Simulation summary

Ta2W4Mo (space group R-3m), +1.6% uniaxial strain along [0001], other dimensions held by r2SCAN -> density of states N(E) averaged over approximately E_F ± 0.2 eV 0.353 states/eV per atom, strain-induced change in total energy 4.741 meV atom⁻¹, uniaxial stress (tension positive) 5.723 GPa
Sc2GaN3 (space group C2/c), on the lattice of Sc2InN3 by GW (G0W0@HSE06) -> theoretical minimum direct band gap 2.658 eV
VFeO3 (space group R3) by rVV10 -> magnetic moment per atom 0.2 μ_B/atom [measured: VFeO3 (phase not stated): saturation moment per atom 0.03 μB (4.2 K, at 11 kG, weak net moment, vibrating coil magnetometer)]
HfTiGaC (space group P-3m1) by r2SCAN -> phonon-limited basal-plane resistivity at 300 K 13.13 μΩ-cm, ρ_c (phonon-limited, 300 K) 83.52 μΩ-cm, electron-phonon coupling constant λ 0.233, electronic mean free path at T = 300 K 9.793 nm
ordered Sc0.5Ga0.25Al0.25N (space group P4mm) by PBEsol (remark: doubtful: the gap is so narrow that the bands may be inverted) -> hole effective mass (harmonic mean over directions) 0.363 m_e
Ba2SrSeO6 (space group Fm-3m) by SCAN+rVV10 -> theoretical E_gap 3.2 eV
KInSTe (space group Cc) by PBEsol (remark: without LO-TO splitting) -> maximum zone-center phonon frequency (no LO-TO splitting) 327 cm^-1
GeBiF5 (space group C2/c) by PBEsol -> v_t (polycrystal) 1.428 km s⁻¹, elastic Debye temperature θ_D 177.2 K
PdSnS4 (space group C2/m) by LDA -> formation enthalpy -0.5 eV/atom
ScTi (space group P-6m2), 3 + 3 superlattice by LDA (remark: doubtful) -> volume per atom 19 Å³ per atom
TaRh2 (space group Cmcm) by vdW-DF-C09 (remark: doubtful: it includes the strain energy of another functional's geometry) -> formation enthalpy -0.5 eV/atom
ordered In0.6Ga0.2Al0.2P (space group Cm) by PET-OMat-S+D3(BJ) (machine-learned potential) -> formation enthalpy -0.3 eV/atom
ordered Pb2TeBr0.5Cl1.5 (space group Cm) by r2SCAN+rVV10 -> volume per atom 33 Å³ per atom
Pb4HgS3Se2 (space group I4mm) by HSE06 -> volume per atom 27 Å³ per atom
InAlN2 (space group R3m), +3% biaxial strain in the (10-10) plane, other dimensions held by r2SCAN -> theoretical E_gap 0.9 eV [measured: Al0.5In0.5N (alloy, wurtzite, P63mc): optical gap 2.56 eV (film, sputtered on sapphire, degenerate n-type 10^20-10^21 cm-3, Burstein-Moss shifted)]
SrHfO3 (space group Cmcm), -1% biaxial strain in the (001) plane by PBEsol (remark: without LO-TO splitting) -> maximum zone-center phonon frequency (no LO-TO splitting) 820 cm^-1
YSc3In4 (space group I4/mmm) by SevenNet-l3i5 (machine-learned potential) -> lowest zone-center optical phonon frequency (negative if imaginary) -25.51 cm^-1
ZnCdGeSe4 (space group I-4) by EV93 -> effective mass of electrons 0.24 m_e
BiSbV2O8 (space group P2) by r2SCAN -> volume per atom 16 Å³ per atom
AlGa2P2Sb (space group Cm) by r2SCAN (remark: doubtful) -> mean high-frequency relative permittivity 10.19, mean long-wavelength refractive index 3.193
TiMo7 (space group P4/mmm), -3% biaxial strain in the (001) plane by N12 -> volume per atom 15 Å³ per atom
Ga2Al2BP5 (space group R3m), +1.5% biaxial strain in the (10-10) plane by PBEsol (remark: doubtful) -> static dielectric constant 12
Ru2IrSi3 (space group P4/mmm) by PBEsol -> elastic stiffness coefficient c33 405.7 GPa, elastic stiffness coefficient c44 107.0 GPa, orientationally averaged unscreened plasma frequency 5.564 eV, Drude ħω_p (ab-plane component) 5.654 eV, bare c-axis plasma frequency ω_p,c 5.380 eV, ⟨ρλ⟩ (orientational average) 11.49 10⁻¹⁶ Ω m²
ordered Cd0.25Hg0.25Zn0.5S (space group R3m) by Stillinger-Weber (force field) -> arithmetic mean of the Voigt and Reuss shear moduli 32.37 GPa, E_Hill 85.83 GPa, elastic stiffness coefficient c11 134.5 GPa, elastic stiffness coefficient c12 58.67 GPa, elastic stiffness coefficient c13 55.62 GPa, elastic stiffness coefficient c33 129.8 GPa
PtRuCuAl3 (space group Pmm2) by r2SCAN -> density of states N(E) averaged over approximately E_F ± 0.2 eV 0.546 states/eV per atom, orientationally averaged unscreened plasma frequency 4.255 eV, ⟨ρλ⟩ (orientational average) 13.54 10⁻¹⁶ Ω m²
TaNbWRu3 (space group Pm) by PET-OMat-S (machine-learned potential) -> lowest zone-center optical phonon frequency (negative if imaginary) 67.28 cm^-1
ordered Hf1.5Zr1.5Rh2Cu (space group I4/mmm) by vdW-DF-cx (remark: doubtful: it includes the strain energy of another functional's geometry) -> ΔE_mix vs. P4/mmm Hf3Rh2Cu and P4/mmm Zr3Rh2Cu 1.515 meV atom⁻¹
MgZn3O4 (space group P-43m), -4.5% uniaxial strain along [001] by PBEsol on HSE06 bands+SOC -> directionally averaged electron mobility at 300 K 233.5 cm² V⁻¹ s⁻¹, electron mobility along the stress direction at 300 K 230.7 cm² V⁻¹ s⁻¹, average μ_e perpendicular to the stress direction at T = 300 K 234.9 cm² V⁻¹ s⁻¹
ordered Cd0.25Zn0.75Te0.5S0.5 (space group Amm2) by HSE06 (remark: doubtful: it includes the strain energy of another functional's geometry) -> ΔE_mix vs. Amm2 CdZn3S4 and Amm2 CdZn3Te4 56.22 meV atom⁻¹
Ti2Ni (space group I4/mmm), +2.4% biaxial strain in the (001) plane, other dimensions held by r2SCAN (remark: without LO-TO splitting) -> maximum zone-center phonon frequency (no LO-TO splitting) 308 cm^-1
LaPt3Al2 (space group P6/mmm), +4.5% shear strain between [0001] and [11-20] by HSE06 -> density of states N(E) averaged over approximately E_F ± 0.2 eV 0.298 states/eV per atom, strain-induced change in total energy 8.642 meV atom⁻¹, shear stress component 3.378 GPa
WAlB MAB phase by r2SCAN+SOC -> density of states N(E) averaged over approximately E_F ± 0.2 eV 0.197 states/eV per atom